Simulation summary

HSE06 gives AlPt₄Zn₃ (Fmmm) a computed band gap of 0.0 eV.

PBEsol predicts that AsBr₂SbSr₄ (P2₁/m) has a formation energy per atom of -1.6 eV/atom.

PBEsol gives the (11-20) surface plane of PtScSn (P6₃mc) (9.0 Å thick layer) a surface formation energy of 1.5 J m⁻².

WC gives the neutral point defect V(Rb) in Cl₆InRb₂Sc (R-3) (pure-element reservoirs, 30-atom supercell) (remark: doubtful: it includes the strain energy of another functional's geometry) a ΔEf of 4.7 eV.

DD-RSH-CAM predicts that the point defect Cl(O) (2-fold site) in As₂HfMnO₈ (I-4m2) (substituted fraction x = 1/24) (remark: not the ground state) has a computed largest gap near EF of 3.281 eV, a computed ε(lowest unoccupied) − ε(highest occupied) of 3.281 eV, a cell spin magnetic moment of 14 μ_B and a maximum atom-resolved spin moment of 4.579 μ_B.

rev-vdW-DF2 predicts that MoSe₈VW₂ (P2) has a formation energy per atom of -0.5 eV/atom.

PBEsol gives Ag substituting for Y in beta-Y2Si2O7 (C2/m) (1 in 6) a cell spin magnetic moment of 2 μ_B and a maximum atom-resolved spin moment of 0.755 μ_B.

PBEsol predicts that the point defect Pd(Pb) in O₂Pb (Pnma) (substituted fraction x = 1/8) (remark: doubtful: the average over energy may be far from the value at the Fermi level itself, and can even change the other way) has a density of states within about 0.4 eV of the Fermi energy of 0.321 states/eV per atom.

HSE06 gives AuBaMg₂Si (I4mm) a computed band gap of 0.0 eV.

LDA gives the (001) surface of CoAsTe (P213) (5.9 Å film) (remark: doubtful: it includes the strain energy of another functional's geometry) a surface formation energy of 1.0 J m⁻².

PBEsol+DMFT gives pyrite-type O₂Ru a highest long-lived on-site d-electron moment in the paramagnetic (PM) phase of 0.525 μ_B and a max. d-shell μ_inst of 1.677 μ_B.

HSE06 gives a neutral Ti-on-V antisite in SrTiVO5 (C2/c) (32-atom cell) (remark: doubtful: differences from other cells or methods may come from unequal k-meshes, smearings or other settings) a maximum atom-resolved spin moment of 0.769 μ_B.